First-principles data

NH4I in P4/nmm; DD-r²SCANH with spin-orbit coupling; DD-r²SCANH E$_g$(min. direct) − E$_g$(fundamental): 0.00 eV